Calculated properties

ordered Ca0.25Ba0.75 [#225] by MS-B86bl -> calculated band gap 0.00 eV
CsNa2CuO2 [#139] by HSE06 -> calculated band gap 3.54 eV
Ba2Ca3Ge [#166] by SCAN+rVV10 -> calculated band gap 0.00 eV
SrCuGe2 [#166] by HISS+SOC -> calculated band gap 0.00 eV
BaGaBO3F2 [#176], keeping the BaAlBO3F2 lattice by HSE03 -> calculated band gap 7.06 eV
CsTl2TaO4 [Cm] by N12 -> calculated band gap 3.40 eV
Ba2AgGa [#160] by HSE06 -> calculated band gap 0.00 eV
GeCO2Cl [#12], keeping the PbCO2Cl lattice by HSE06 -> calculated band gap 3.43 eV